DFT results

Cl4 Na1 Nb1 O1 [C2, No. 5] by at 0 K, r2SCAN+rVV10 => largest linear electro-optic coefficient at constant strain 14.02 pm/V, maximum clamped electro-optic figure of merit n³r 84.9 pm/V, clamped n³r/ε in the optimal direction (ε parallel to the applied field) 13.84 pm/V